Calculated properties

formula, space group, system, method, remark, result
trigonal Sc2Ni6Si, No. 164, "(0001) surface, slab thickness = 21.2 Å", SG4, -, vacuum work function 4.6 eV
Cu2ZnSiS4, Pmn21, "I substituting for S (site 1 of 3), 6.25% I", LDA, "doubtful: the k-mesh, or the interpolation on it, may be too coarse", M_tot per cell 0.926 μ_B; max. atomic spin moment ms 0.423 μ_B